DFT results

Compound; Symmetry; Theory; Atomic volume [A^3/atom]
TlZnVO4; Cc; r²SCAN; 16.7
Sr₄Ta₂O₉; P-3m1; PBE; 15.7